Calculated properties

ωB97M-V/SMD//B3LYP-D4 predicts that the second transition state in the aqueous cleavage of the Si-H bond of Si(OH)3-H by OH⁻ with N(CH3)4⁺ (3 further explicit waters, etchant at 1 mol/L, its parts already together, associative path; at this point: Si-H breaks and H transfer) has a WBI(Si–H_leaving) of 0.22, a net atomic charge of the silicon centre from intrinsic atomic orbitals of 1.84 e and an IAO atomic charge on the departing H atom of -0.55 e.
r2SCAN ΔSCF on HSE06 geometries gives a Hf atom (bonded to 7 O at 2.02 to 2.33 Å; 2.1 Å into the amorphous HfO2 from the SiO2/HfO2 interface nearest the channel's lower face) in a stack of HfO₂/SiO₂/Si(001) stack with La doping in the dielectric (remark: atoms' shifts narrowly missed their lab check; one small model of the interface; a final state kept from drawing electrons into an empty level; the frozen core made Hf's shifts 21% too large in test molecules) a core-level shift (CLS) of Hf 4f from its mean binding energy at interior sites of the amorphous HfO₂ of -0.19 eV.
binary-encounter-Bethe (BEB) theory on G0W0 levels//ωB97X-D3(BJ) predicts that gaseous CoH2 (name: cobalt dihydride) (remark: not checked against measurements) has a peak electron-impact TICS of 4.78 Å² and an electron energy at the ionization cross section maximum of 74 eV.
DFT (PBEsol) gives the band of the twist of CH2 bonded to C and Ru (mixed with the rock of CH2 bonded to C and Ru; the higher in wavenumber of 2 such; one mode per cell) at the reacting site after the step Ru(dmbd)(CO)3 → Ru(dmbd)(CO)2* + CO (dmbd = 2,3-dimethylbutadiene) on β-phase Si₃N₄ (0001) surface with areal densities of 6.0 NH₂/nm² and 6.0 NH/nm² (1.5 nm² cell) (remark: not checked against measurements; the product may have lower forms) an infrared intensity per cell for polarization perpendicular to the surface of 0.2 km/mol.
r2SCAN ΔSCF on r2SCAN+rVV10 geometries gives a Ru atom (bonded to 10 C) of intact adsorbed Ru(EtCp)2 on fluorinated monoclinic HfO₂(001) with 7.6 × 10¹⁴ bridging F atoms/cm² (coverage 0.95 per nm²) (remark: its lab check passed, but had no case like this; one of several forms of this termination; the surface is metastable, as it has a lower form; its calibration, in a metal, may not carry over; less sure for a transition metal in a compound) a Ru 3d5/2 binding energy (referenced to the vacuum level of the adsorbate-free surface, calibrated to one measured line) of 285.54 eV.
r2SCAN ΔSCF gives Ti on In's site next to interstitial O in bixbyite In2O3 (space group Ia-3) (charge +1, on the In site with 6 O at 2.13 to 2.23 Å, atom: O with 1 O at 1.47 Å, 1 Ti at 2.02 Å and 2 In at 2.21 to 2.33 Å, bonded to the defect's own O) (remark: such values missed their lab check) an O 1s core-level binding energy shift from the defect-free crystal of 2.92 eV, an O 1s BE shift due to initial-state effects, relative to the perfect lattice of 2.70 eV and a final-state term of the O 1s CLS (referenced to the defect-free bulk) of 0.22 eV.
B2GP-PLYP-D3(BJ)//ωB97X-D3(BJ) gives the gas-phase dissociation Nb(O)Et3 → NbEt3 + O (remark: not checked against measurements) a bond dissociation energy at 0 K of 8.11 eV.
HSE06 + one-dimensional multiphonon theory predicts that a N_O center in HfZrO₄ (space group Pc) (on the O site with 2 Hf + 1 Zr neighbours at a mean 2.11 Å, net spin 1 μB at charge 0 and 0 μB at charge -1, in a metastable form at charge -1) (remark: one charge is never the lowest (negative U); the host also self-traps holes; from an extrapolated curve; other routes probably dominate; such values missed their lab check badly, and real capture can be far faster) has a direct NMP hole capture cross section, 300 K, charge state -1 of 5e-16 cm², a direct NMP hole capture cross section, 150 K, charge state -1 of 2.7e-16 cm², a direct NMP hole capture cross section, 450 K, charge state -1 of 1.1e-15 cm², a Cp (300 K, direct multiphonon capture, defect charge q = -1 before capture) of 3.7e-09 cm³/s and an Ea of the hole-capture cross-section σp(T) around 300 K (initial charge state q = -1) of 0.04 eV.
r2SCAN+rVV10 predicts that OH adsorbed on diamond(111), with one H on each top C atom (coverage 1.14 per nm², reacted: OH2 (with H from the surface, unbound)) (remark: not checked against measurements) has a reactive adsorption energy relative to the gas-phase molecule (negative = exothermic) of -1.21 eV.
rev-vdW-DF2 gives adsorbed CH₃ on NiAl(110) (mixed Al/Ni termination, Al(CH₃) precoverage 5.3 nm⁻²) (0.94 nm² cell) (remark: this method missed its lab check on clean surfaces) a chemisorption or physisorption energy (negative if bound) of -1.56 eV and an adsorption energy relative to that on the clean surface (positive = destabilized) of 0.13 eV.
ωB97M-V/SMD//B3LYP-D4 predicts that the ninth transition state in the aqueous cleavage of the Si-N bond of SiF2-NH in the ring SiF2NH(SiH2NH)3 (a cluster model of silicon nitride) by water (helped by H3PO4) (3 further explicit waters, etchant at 1 mol/L, associative path; at this point: Si-N breaks) has a WBI(Si–N_leaving) of 0.21, a net atomic charge of the silicon centre from intrinsic atomic orbitals of 1.95 e and an IAO atomic charge on the departing N atom of -0.99 e.
HSE06 on r2SCAN geometries predicts that an O atom (bonded to 1 Ga and 2 Zn at 1.82 to 1.93 Å) in amorphous Ga-Zn mixed oxide with a molar Ga-to-Zn ratio of 2:1 (defect-free, quenched sample 7) (remark: such values missed their lab check; a learned potential made the glass) has a ¹⁷O C_Q of 3.30 MHz.
r2SCAN+rVV10 predicts that the etch step (*Si)SiCl3 + F(g) → *Si• + SiCl3F(g) (F• breaking the last Si-Si back bond; once the site has reacted with 2 Cl2) on Cl-terminated Si(100)-(2×1), one Cl per dimer atom (1.18 nm² cell) (remark: includes the strain of a crowded layer) has a ΔZPE of reaction (separated reactants → separated products) of 0.06 eV.
DFT (r2SCAN) predicts that H on O's site in monoclinic ZrO2 (space group P21/c) (threefold O site, charge -1) has an off-center displacement of H of 0.21 Å.
CCSD(T)//ωB97X-D3(BJ) gives the gas-phase dissociative electron attachment e⁻ + InMe2(SiCl3) → InMe2⁻ + SiCl3 (remark: not checked against measurements) a 0 K thermochemical limit for the reaction of 1.53 eV.
DFT (r2SCAN) gives a Ga atom (bonded to 4 O; to 5 O without the defect; 2.33 Å from the defect) at an O vacancy holding one H (charge +1; as H on metal; the missing O was bonded to 1 In and 2 Ga; nearest metals Ga at 1.9 Å, In at 2.2 Å, Ga at 2.3 Å, Ga at 3.1 Å and Ga at 3.7 Å) in amorphous In-Ga mixed oxide with a molar In-to-Ga ratio of 1:2 (remark: not checked against measurements; a learned potential made the glass; without the cell's charged background, about 0.2 eV higher per unit of positive charge; with the core hole its sign may differ) a Ga 1s BE shift (initial state only) vs. mean Ga BE of the defect-free film of 0.40 eV and a Ga 1s binding energy shift in the initial-state approximation, relative to the same atom without the defect of 0.48 eV.
DFT (r2SCAN) gives an O atom (bonded to 3 In and 1 Zn; 3.56 Å from the defect) at an O vacancy (charge 0; the missing O was bonded to 3 In and 1 Zn; nearest metals In at 1.9 Å, Zn at 2.3 Å, In at 2.4 Å, In at 2.5 Å and Zn at 2.8 Å) in amorphous In-Ga-Zn oxide (In:Ga:Zn = 2:1:3) (remark: such values missed their lab check; a learned potential made the glass; it may ionize in a larger cell) a ¹⁷O C_Q of 2.47 MHz and an EFG asymmetry parameter η of 0.68.
harmonic transition-state theory on RPBE//rev-vdW-DF2 gives the reaction Ti(C₆H₆)* → Ti* + C₆H₆* on Si/Ti-terminated Ti₅Si₃(0001) (remark: the program warned about an electronic state) a 200 °C forward rate constant, log10(k/s⁻¹) of 1.6, a 300 °C forward rate constant, log10(k/s⁻¹) of 3.6, a 400 °C forward rate constant, log10(k/s⁻¹) of 5.0 and a 300 °C reverse rate constant per site at unit coverages, log10(k/s⁻¹) of 7.7.
r2SCAN+rVV10 gives Ir(111)-supported Zn2 cluster (lowest flat-lying form) a closest Zn···Zn contact within the cluster of 2.71 Å, a distance to the nearest surface Ir atom of 2.52 Å, a net Bader charge of the cluster of 0.79 e, a total Hirshfeld spin moment of the cluster of 0.0 μB and an adhesion energy relative to the free cluster frozen in its supported geometry (positive = bound) of 4.13 eV.
r2SCAN+rVV10 with HSE06 band edges gives a Mn_Hf center in 1T-HfS₂ (in the growth that favours it most, with chemical potentials relative to the elements of -2.13 eV for Mn and -5.01 eV for Hf) (remark: not checked against measurements) a charge-state 0 formation energy (EF at the VB maximum) of 0.58 eV, a charge-state -1 formation energy (EF at the VB maximum) of 1.63 eV and a defect formation energy with EF halfway between the VBM and CBM of 0.58 eV.
LC-ωPBE-D3(BJ)/SMD//B3LYP-D4 gives aqueous-phase scission of the titanium–oxygen bond in Ti(OH)₃-OTi(OH)₃ (a molecular model for TiO₂) by the H₂PO₄⁻ ion (3 further explicit waters, etchant at 1 mol/L, an alternative to the lowest path found, a path on which the metal first binds the new group) (remark: this method missed its lab check; the metal has fewer neighbors than in many solids, so may react far more easily than its film; the metal may hold too few waters; ωB97M-V's barriers on metals are below measured ones; forms with a further bridge, which can be much lower, were left out) a free energy of activation ΔG_act (25 °C, max. rise from reactants or any prior minimum) of 51.3 kJ mol⁻¹.
HSE06 on r2SCAN geometries predicts that an O atom (bonded to 1 Ga and 2 Zn; 2.71 Å from the defect) at an O vacancy with one H 2.2 Å away (charge -1; as H on metal; the missing O was bonded to 2 Ga and 2 Zn; the metals nearest to the vacant site are Ga at 1.4 Å, Ga at 1.6 Å, Zn at 2.1 Å, Zn at 2.6 Å and Zn at 2.7 Å) in amorphous Ga-Zn mixed oxide with a molar Ga-to-Zn ratio of 1:1 (remark: such values missed their lab check; a learned potential made the glass; metals trap two of the electrons) has a ¹⁷O C_Q of 5.10 MHz.
r2SCAN molecular dynamics gives the recoil ejection of W from the surface of (2×1) O overlayer of 0.5 ML coverage on W(110), O in threefold hollows (kick along the outward normal to the W atom, which has 10 W-W and 1 W-O bonds to the surface and lies 1.20 Å below the highest atom, 1.13 nm² cell at 0 K, one trajectory after a recoil of 11.22 eV) an outward z-displacement of W at time 162.68 fs of 3.53 Å, an outward z-displacement of W at time 210.68 fs of 4.01 Å and an outward z-displacement of W at time 270.68 fs of 4.51 Å.
DFT (r2SCAN) predicts that an O atom (bonded to 2 In and 1 Ga; 3.37 Å from the defect) at an O vacancy (charge 0; the missing O was bonded to 2 In and 2 Zn; nearest metals Zn at 1.6 Å, Zn at 1.8 Å, In at 1.8 Å, In at 2.5 Å and Zn at 3.7 Å) in amorphous multicomponent oxide with In, Ga and Zn cations in a mole ratio of 3:1:1 (remark: such values missed their lab check; a learned potential made the glass) has a ¹⁷O C_Q of 4.04 MHz and an EFG asymmetry parameter η of 0.40.